Simulation summary

Task: estimate the DFT-LDA result for VFe4AlSn2 (R-3m).
Answer: calculated band-gap energy 0.0 eV

Task: estimate the HSEsol result for In2AlN3 (P-3m1) (+2.4% biaxial strain in the (0001) plane, other dimensions held).
Answer: calculated band-gap energy 1.7 eV

Q: What does HSE06 hybrid DFT give for tetragonal SiS2 (under uniaxial strain of +2.25% in the [110] direction, other dimensions fixed)?
A: The calculated band-gap energy is 4.3 eV.

Q: What does HSE06 hybrid DFT give for LaCuAu2 (I4/mmm)?
A: The calculated band-gap energy is 0.0 eV.

Q: What does HISS give for BeZnSe2 (P-4m2)?
A: The calculated band-gap energy is 3.9 eV.

Q: What does OFR2 give for Hf3Zn2In (P4/mmm) (-0.5% axial strain in the [001] direction)?
A: The calculated band-gap energy is 0.0 eV.

Q: What does r2SCAN+D3(BJ) give for SrCd3S4 (P4/mmm)?
A: The calculated band-gap energy is 0.6 eV.

Q: What does vdW-DF3-opt2 give for In3GaAlSb5 (Cm) (P = 4 GPa)?
A: The calculated band-gap energy is 0.2 eV.

Q: What does r2SCAN meta-GGA give for GeSi2 (I4_1/amd)?
A: The calculated band-gap energy is 0.7 eV.

Task: estimate the DFT-LDA result for RbY2TlSe4 (P-6m2).
Answer: calculated band-gap energy 1.6 eV

Task: estimate the r2SCAN+D3(BJ) result for WMo2S2Se4 (Cm).
Answer: calculated band-gap energy 1.1 eV

Q: What does DD-RSH-CAM give for cubic BAs (under uniaxial strain of +1.6% in the [110] direction, other dimensions fixed)?
A: The calculated band-gap energy is 1.7 eV.
Experiment gives unstrained BAs (zincblende, F-43m) a band gap of 1.82 eV.